Calculated properties

SiO2(101) (α-cristobalite, single SiOH: 4.9 nm⁻²), O atom (in a molecule with no bond to the surface; bonded to H and C; accepting an H bond from O, donating an H bond to O) of intact adsorbed acetylacetone (enol), adsorbed at an areal density of 0.61/nm² | HSE06 ΔSCF on r²SCAN+rVV10 geometries (remark: its lab check passed, but had no case like this) | O 1s binding energy (referenced to the vacuum level of the adsorbate-free surface, calibrated to one measured line): 539.20 eV | binding energy offset of the oxygen 1s photoemission peak from the substrate's own peak: 1.25 eV
hydrogen-passivated Si(100)-2×1 surface with a single H on every dimer atom, O atom (in ClOS; bonded to S, and to Si of the surface) of reacted SOCl2 (split into ClOS (on Si) and Cl (on Si)), adsorbed at an areal density of 0.85/nm² | HSE06 ΔSCF on r²SCAN+rVV10 geometries (remark: its lab check passed, but had no case like this; other products may be lower) | O 1s binding energy (referenced to the vacuum level of the adsorbate-free surface, calibrated to one measured line): 536.93 eV
hydroxylated wz-ZnO(0001) (5.6 μ-OH nm⁻²), surface O atom (bonded to H and 2 Zn; accepting an H bond from O; 0.1 Å above the adsorbate-free surface's top heavy atom) beside the adsorbed product of the step O-H* + Hf(NMe2)4 → O-Hf(NMe2)3* + HNMe2, adsorbed at an areal density of 0.92/nm² | r²SCAN ΔSCF on r²SCAN+rVV10 geometries (remark: its lab check passed, but had no case like this; the slab has an unscreened polarization field; the slab's own field lowers the top's lines by roughly 0.2 eV against the substrate's; the product may have lower forms) | O 1s binding energy (referenced to the vacuum level of the adsorbate-free surface, calibrated to one measured line): 534.67 eV | binding energy offset of the oxygen 1s photoemission peak from the substrate's own peak: 1.40 eV | initial-state term of ΔEB(O 1s) relative to the substrate line: 0.42 eV
amorphous Al2O3 with 7.2 OH per nm², surface O atom (bonded to O and 2 Al; 2.3 Å below the adsorbate-free surface's top heavy atom) beside reacted F2 (split into 2 × F (on Al)), coverage 0.90 per nm² | PBEsol ΔSCF on r²SCAN+rVV10 geometries (remark: its lab check passed, but had no case like this; one small patch, and a learned potential made the glass; the surface is metastable, as it has a lower form; other products may be lower; less sure, as electrons probably drifted into a level that the hole pulls down) | O 1s binding energy (referenced to the vacuum level of the adsorbate-free surface, calibrated to one measured line): 538.71 eV | binding energy offset of the oxygen 1s photoemission peak from the substrate's own peak: 2.67 eV
am-HfO2 with a surface OH concentration of 6.7 per nm², O atom (bonded to C, and to Hf of the surface; accepting an H bond from O) of intact adsorbed hexafluoroacetylacetone (enol), adsorbed at an areal density of 0.84/nm² | HSE06 ΔSCF on r²SCAN+rVV10 geometries (remark: its lab check passed, but had no case like this; one small patch, and a learned potential made the glass; at best metastable, as a reacted form is lower; a bond of the surface opens) | O 1s binding energy (referenced to the vacuum level of the adsorbate-free surface, calibrated to one measured line): 536.60 eV | binding energy offset of the oxygen 1s photoemission peak from the substrate's own peak: 2.25 eV
adsorbate-free Co(0001), O atom (in OH; bonded to H, and to 3 Co of the surface; one of 2 alike) of reacted H2O2 (split into 2 × OH (on Co)), adsorbed at an areal density of 1.19/nm² | RPBE ΔSCF on r²SCAN+rVV10 geometries (remark: other products may be lower) | O 1s BE (vs. EF, one-point calibration to experiment): 531.63 eV
pristine am-InGaZnO4 surface, surface O atom (bonded to Ga, and to Si of the adsorbate; 0.2 Å below the adsorbate-free surface's top heavy atom) beside reacted SiH3(NiPr2) (split into C6H16NSi (on Ga and O) and H (on Zn)), adsorbed at an areal density of 0.86/nm² | HSE06 ΔSCF on r²SCAN+rVV10 geometries (remark: its lab check passed, but had no case like this; one small patch, and a learned potential made the glass; other products may be lower) | O 1s binding energy (referenced to the vacuum level of the adsorbate-free surface, calibrated to one measured line): 537.21 eV | binding energy offset of the oxygen 1s photoemission peak from the substrate's own peak: 1.16 eV
adsorbate-free (100) surface of Si0.5Ge0.5 with p(2×2)-ordered tilted dimers, O atom (bonded to H and C, and to Si of the surface) of intact adsorbed MeOH, adsorbed at an areal density of 0.82/nm² | HSE06 ΔSCF on r²SCAN+rVV10 geometries (remark: one random arrangement of the alloy; less sure, as electrons probably drifted into a level that the hole pulls down) | O 1s binding energy (referenced to the vacuum level of the adsorbate-free surface, calibrated to one measured line): 539.69 eV
amorphous HfO2/amorphous SiO2 stack sandwiched between TiN(001) electrodes with 1.7 additional oxygen atoms/nm², O atom (bonded to 2 Hf at 1.91 to 1.97 Å with an angle of 135°; 4.7 Å into the amorphous HfO2 from the electrode's outer plane) in a stack | r²SCAN ΔSCF (remark: atoms' shifts narrowly missed their lab check; one small model of the interface; the oxide's binding energies are probably too high) | O 1s BE (vs. EF, calibrated to one measured line): 530.92 eV
adsorbate-free Rh(111), O atom (in CO; bonded to C) of reacted Co(CO)3(NO) (split into C2CoNO3 (on Rh) and CO (on Rh)), adsorbed at an areal density of 1.01/nm² | PBEsol ΔSCF on r²SCAN+rVV10 geometries (remark: its lab check passed, but had no case like this; other products may be lower) | O 1s BE (vs. EF, one-point calibration to experiment): 530.43 eV
OH-terminated MgO(111) with a bridging OH density of 13.1 nm⁻², O atom (in HMgO; bonded to H and Mg) of the adsorbed product of the step O-Mg(C5H5)* + H2O → O-Mg(OH)* + CpH (earlier: MgCp2 binds at O-H and loses Cp as CpH), adsorbed at an areal density of 1.09/nm² | r²SCAN ΔSCF on r²SCAN+rVV10 geometries (remark: its lab check passed, but had no case like this; the product may have lower forms) | O 1s binding energy (referenced to the vacuum level of the adsorbate-free surface, calibrated to one measured line): 533.61 eV | binding energy offset of the oxygen 1s photoemission peak from the substrate's own peak: 1.38 eV | initial-state term of ΔEB(O 1s) relative to the substrate line: 0.37 eV | O 1s XPS shift due to final-state effects, measured from the substrate's own peak: 1.01 eV
adsorbate-free Ir(111), O atom (bonded to C; O-C 1.14 Å; one of 3 alike) of intact adsorbed Mo(CO)6, adsorbed at an areal density of 0.98/nm² | r²SCAN ΔSCF on r²SCAN+rVV10 geometries (remark: its lab check passed, but had no case like this; at best metastable, as a reacted form is lower; a charge-transfer final state, so the main line may lie higher) | O 1s BE (vs. EF, one-point calibration to experiment): 532.19 eV